Calculated properties

When a surface Al atom (bonded to 3 O and H; 0.4 Å above the adsorbate-free surface's top heavy atom) beside intact adsorbed SiH2I2 on clean (0001) face of Al2O3 in the alpha phase (surface coverage 0.73 nm⁻²) is calculated with r2SCAN ΔSCF on r2SCAN+rVV10 geometries (remark: its lab check passed, but had no case like this; at best metastable, as a reacted form is lower), the aluminum 2p3/2 core-electron binding energy shift (ΔCEBE) from the same level in the substrate is 0.48 eV, the initial-state contribution to the Al 2p3/2 core-level shift relative to the substrate peak is 0.41 eV and the Al 2p3/2 core-level shift from the substrate line (final-state part only) is 0.07 eV.